Simulation summary

Task: estimate the r2SCAN result for ordered ZnTe0.0625S0.9375 (space group I-43m).
Answer: D_calc 4.28 g cm⁻³, energy relative to competing phases 14 meV/atom and cohesive energy 3.13 eV/atom

Q: What does r2SCAN give for ReSc2Li (space group Fm-3m)?
A: The D_calc is 6.63 g cm⁻³, the cohesive energy is 4.27 eV/atom and the Fermi-level density of states is 0.564 per eV per atom.

Task: estimate the r2SCAN+rVV10 result for Ir2SrSi2 (space group I4/mmm).
Answer: D_calc 9.97 g cm⁻³, energy relative to competing phases -127 meV/atom, cohesive energy 6.30 eV/atom and Fermi-level density of states 0.24 per eV per atom

Q: What does r2SCAN give for zincblende gallium bismuthide?
A: The D_calc is 7.22 g cm⁻³, the cohesive energy is 2.59 eV/atom and the Fermi-level density of states is 0.053 per eV per atom.

Q: What does r2SCAN give for Mg26MnO27 (space group Fm-3m)?
A: The D_calc is 3.70 g cm⁻³, the energy relative to competing phases is 6 meV/atom and the cohesive energy is 5.24 eV/atom.

Task: estimate the r2SCAN result for AuSc2 (space group Pnma).
Answer: D_calc 7.47 g cm⁻³, energy relative to competing phases -91 meV/atom, cohesive energy 4.54 eV/atom and Fermi-level density of states 0.57 per eV per atom

Task: estimate the r2SCAN+rVV10 result for GaYI (space group P-3m1).
Answer: D_calc 5.53 g cm⁻³, energy relative to competing phases -72 meV/atom, cohesive energy 4.17 eV/atom and Fermi-level density of states 0.21 per eV per atom

Task: estimate the r2SCAN result for AuScGe (space group P63mc).
Answer: D_calc 9.33 g cm⁻³, energy relative to competing phases -51 meV/atom, cohesive energy 4.56 eV/atom and Fermi-level density of states 0.14 per eV per atom

Task: estimate the r2SCAN result for ordered Hf0.5Zr0.5Os (space group Fm-3m).
Answer: D_calc 15.60 g cm⁻³, energy relative to competing phases 2 meV/atom, cohesive energy 7.77 eV/atom and Fermi-level density of states 0.14 per eV per atom

Task: estimate the r2SCAN result for Ir2MgCa2 (space group Immm) (non-spin-polarized).
Answer: D_calc 7.59 g cm⁻³, cohesive energy 4.45 eV/atom and Fermi-level density of states 0.841 per eV per atom

Q: What does HSE06 give for AgLu8Na7S16 (space group R-3m) (non-spin-polarized)?
A: The D_calc is 5.21 g cm⁻³.

Task: estimate the r2SCAN result for Ga2Mg2Y (space group P4/mmm).
Answer: D_calc 4.32 g cm⁻³, energy relative to competing phases 46 meV/atom, cohesive energy 3.06 eV/atom and Fermi-level density of states 0.39 per eV per atom

Q: What does r2SCANh give for Ga15YN16 (space group P3m1) (non-spin-polarized)?
A: The D_calc is 6.04 g cm⁻³.

Q: What does r2SCAN give for Zn16AsS15 (space group I-43m)?
A: The D_calc is 4.21 g cm⁻³, the energy relative to competing phases is 42 meV/atom, the cohesive energy is 3.10 eV/atom and the Fermi-level density of states is 0.28 per eV per atom.

When ReB2 (P63/mmc) is measured, the density is 12.7 g/cm³.
Q: What does r2SCAN+rVV10 give for hexagonal ReB2 (space group P63/mmc)?
A: The D_calc is 12.72 g cm⁻³, the energy relative to competing phases is -92 meV/atom, the cohesive energy is 7.24 eV/atom and the Fermi-level density of states is 0.20 per eV per atom.

Q: What does r2SCAN give for Ca15NiS16 (space group I4/mmm) (no spin)?
A: The D_calc is 2.69 g cm⁻³, the cohesive energy is 4.85 eV/atom and the Fermi-level density of states is 0.394 per eV per atom.

Q: What does r2SCAN give for full-Heusler AlAu2Sc?
A: The D_calc is 11.01 g cm⁻³, the cohesive energy is 4.35 eV/atom and the Fermi-level density of states is 0.44 per eV per atom.

Q: What does r2SCAN give for Tl3PO4 (space group P63)?
A: The D_calc is 7.34 g cm⁻³, the energy relative to competing phases is -190 meV/atom and the cohesive energy is 4.31 eV/atom.

Q: What does r2SCAN give for LiIrIn2 (space group Fm-3m)?
A: The D_calc is 10.47 g cm⁻³, the energy relative to competing phases is -18 meV/atom, the cohesive energy is 3.78 eV/atom and the Fermi-level density of states is 0.35 per eV per atom.

Experiment gives Ni (Fm-3m) a density of 8.9 g/cm³ (cubic, 293 K) and a cohesive energy of 101 kcal/mol, or 4.38 eV per atom (fcc).
Task: estimate the r2SCAN+rVV10 result for fcc nickel.
Answer: D_calc 9.36 g cm⁻³, energy relative to competing phases 0 meV/atom, cohesive energy 4.91 eV/atom and Fermi-level density of states 1.16 per eV per atom

Q: What does r2SCAN give for Si31P (space group I-43m)?
A: The D_calc is 2.34 g cm⁻³, the energy relative to competing phases is 21 meV/atom, the cohesive energy is 4.62 eV/atom and the Fermi-level density of states is 0.16 per eV per atom.

Measurements on OsB2 (Pmmn) find a density of 12.83 g/cm³ (orthorhombic, theoretical density from lattice).
Q: What does r2SCAN+rVV10 give for orthorhombic OsB2 (space group Pmmn)?
A: The D_calc is 12.86 g cm⁻³, the energy relative to competing phases is -5 meV/atom, the cohesive energy is 7.23 eV/atom and the Fermi-level density of states is 0.18 per eV per atom.